- NbRu2Zn [P4/mmm]: r2SCAN meta-GGA density 10.29 g cm⁻³, ΔE vs. competing phases -32 meV atom⁻¹, E_coh 5.45 eV per atom, Fermi-level density of states 0.42 per eV per atom
- rhombohedral Ni₂O₃ [No. 148]: r2SCAN meta-GGA density 6.14 g cm⁻³, E_coh 4.65 eV per atom; vs measured: Ni2O3 (phase not stated): density 4.83 g/cm³